First-principles data

Y3Sc2InN6 (P2/m), neutral Sc vacancy, 24-atom cell
functional: DFT (LDA)
remark: doubtful: the moment doesn't fit the electron count, so bands are partly filled on this k-mesh
net spin magnetization integrated over the cell: 2.228 μB
highest spin magnetic moment among all atomic sites: 0.325 μB